Simulation summary

Calculations on In₇P₂As₃Sb₂ (R3m) with PET-OMat-S (machine-learned potential) yield a bulk modulus K of 45 GPa.